HSE06 hybrid DFT run on KTlCdSnTe₄(010) slab [I222], 8.4-Å-thick slab finished: mean distance to the nearest neighbour = 2.954 Å, distance between the film's outermost nuclei = 7.456 Å, shortest distance between two atoms = 2.741 Å
r²SCAN+D3(BJ) run on Ga₂TeS [P6₃mc], freestanding sheet, 1 monolayer finished: mean distance to the nearest neighbour = 2.463 Å, height between the outermost atoms = 4.739 Å, lattice constant a = 3.839 Å
r2SCAN meta-GGA run on Ta₂Mo₅(0001) slab [R3̄m], 6.4-Å-thick slab finished: mean distance to the nearest neighbour = 2.641 Å, distance between the film's outermost nuclei = 5.074 Å, shortest distance between two atoms = 2.537 Å
r2SCAN meta-GGA run on Ag₄Al(110) slab [I4/m], 13.5-Å-thick slab finished: mean distance to the nearest neighbour = 2.771 Å, distance between the film's outermost nuclei = 12.29 Å, shortest distance between two atoms = 2.693 Å
r2SCAN meta-GGA run on GaSb [P4₂/mnm] finished: mean distance to the nearest neighbour = 2.643 Å, lattice constant a = 7.496 Å, lattice constant c = 4.342 Å, mean distance from Sb to its 4 nearest neighbours = 2.663 Å
r2SCAN meta-GGA run on Y₃CuO(100) slab [Cmcm], 7.1-Å-thick slab finished: mean distance to the nearest neighbour = 2.422 Å, distance between the film's outermost nuclei = 5.369 Å, shortest distance between two atoms = 2.259 Å
r2SCAN meta-GGA run on FeCo4 [I4/m], (101) surface, 7.6 Å film finished: mean distance to the nearest neighbour = 2.355 Å, distance between the film's outermost nuclei = 6.865 Å, shortest distance between two atoms = 2.274 Å
GGA-PBEsol run on Rh₅Ni₄(001) slab [I4/mmm], 3.6-Å-thick slab finished: mean distance to the nearest neighbour = 2.438 Å, distance between the film's outermost nuclei = 1.708 Å, shortest distance between two atoms = 2.401 Å
GGA-PBEsol run on Co₂Ni₃Al₂(110) slab [C2/m], 9.8-Å-thick slab finished: mean distance to the nearest neighbour = 2.367 Å, distance between the film's outermost nuclei = 8.836 Å, shortest distance between two atoms = 2.290 Å
r2SCAN meta-GGA run on Rh₂ZnIn₅(001) slab [P4₂/m], 10.7-Å-thick slab finished: mean distance to the nearest neighbour = 2.618 Å, distance between the film's outermost nuclei = 10.53 Å, shortest distance between two atoms = 2.568 Å
r2SCAN meta-GGA run on Sc₃TeSe(010) slab [P2₁/m], 3.9-Å-thick slab finished: mean distance to the nearest neighbour = 2.805 Å, distance between the film's outermost nuclei = 3.321 Å, shortest distance between two atoms = 2.666 Å
r2SCAN meta-GGA run on BaIr(112̄0) slab [P6₃/mmc], 7.9-Å-thick slab finished: mean distance to the nearest neighbour = 2.777 Å, distance between the film's outermost nuclei = 5.410 Å, shortest distance between two atoms = 2.422 Å
GGA-PBEsol run on TiGa₂, thin (001)-oriented layer, about 12 Å thick, with germanium in place of the outermost gallium finished: mean distance to the nearest neighbour = 2.682 Å, height between the outermost atoms = 10.55 Å, distance from a replaced site to the nearest atom of the rest of the film = 2.774 Å
r2SCAN meta-GGA run on BaNi₃P₂(100) slab [C2/m], 13.2-Å-thick slab finished: mean distance to the nearest neighbour = 2.358 Å, distance between the film's outermost nuclei = 11.38 Å, shortest distance between two atoms = 2.147 Å
r2SCAN meta-GGA run on Sc₂Ti₂CBi₂(001) slab [I4/mmm], 14.9-Å-thick slab finished: mean distance to the nearest neighbour = 2.420 Å, distance between the film's outermost nuclei = 12.14 Å, shortest distance between two atoms = 2.136 Å
GGA-PBEsol run on GdPdIn [P-62m], (10-10) surface, 19.7 Å film finished: mean distance to the nearest neighbour = 2.835 Å, distance between the film's outermost nuclei = 18.05 Å, shortest distance between two atoms = 2.747 Å